Simulation summary

[r2SCAN] (120) Be3ZnSe4 surface in Pmn21, orthorhombic: surface energy σ = 0.5 J/m²
[r2SCAN+rVV10] GaPtKSe4 in Pnma, orthorhombic: shear modulus = 16 GPa, Young's modulus = 42 GPa